Computed values

crystal, symmetry, case, functional, result
Cd2TeSe, C222, "neutral Cd_Te, biaxially strained by -3.6% in the (110) plane ({100} in cubic notation), cell of 32 atoms, elemental reference states", PBEsol, E_f 2.4 eV
GaAl2P3 (gallium aluminum phosphide), P3m1, -, PET-OMat-S (machine-learned potential), volume per atom 21 A^3/atom